We ran r2SCAN with spin–orbit coupling on Ba2OSe in No. 129 and found that its valence spin splitting is 0.00 meV, its valence spin splitting coefficient α is 0.00 eV Å, its conduction spin splitting is 0.00 meV and its conduction spin splitting coefficient α is 0.00 eV Å.

When C14H12CdO8S in No. 13 is calculated with r2SCAN with spin–orbit coupling, the valence spin splitting is 0.00 meV, the valence spin splitting coefficient α is 0.00 eV Å, the conduction spin splitting is 0.00 meV and the conduction spin splitting coefficient α is 0.00 eV Å.

We ran r2SCAN with spin–orbit coupling on CsK2InP2 in Ibam and found that its valence spin splitting is 0.00 meV, its valence spin splitting coefficient α is 0.00 eV Å, its conduction spin splitting is 0.00 meV and its conduction spin splitting coefficient α is 0.00 eV Å.

We ran r2SCAN with spin–orbit coupling on PaLaBa2O6 in No. 14 and found that its valence spin splitting is 0.00 meV, its valence spin splitting coefficient α is 0.00 eV Å, its conduction spin splitting is 0.00 meV and its conduction spin splitting coefficient α is 0.00 eV Å.